Computed values

| compound | symmetry | functional | mean distance from the Bi site to its 3 nearest neighbours [Å] |
|---|---|---|---|
| Ba2Zn2PBiO | Cm | HSE06 hybrid DFT | 2.790 |